We ran r2SCAN on Cu substituting for Rh in Mg3Rh3In in R-3m (1 in 12) and found that its mean density of states in a window of roughly ±0.4 eV centred on EF is 0.273 states/eV per atom.